Simulation summary

compound & space group & system & functional & remark & thermal conductivity (lattice part, 200 K) [W/(m K)] & thermal conductivity (lattice part, 400 K) [W/(m K)] & thermal conductivity (lattice part, 600 K) [W/(m K)] \\
\hline
4H-SiC & P63mc & Pb on C's site, 4H polytype, hexagonal (h) C site, neutral, 1e20 defects/cm³, averaged over directions & HSE06 (partly with r²SCAN force constants) + T-matrix and Boltzmann transport & the same calculation in r2SCAN missed its lab check; from a small supercell, whose images affect the defect strongly & 160 & 105 & 80.3 \\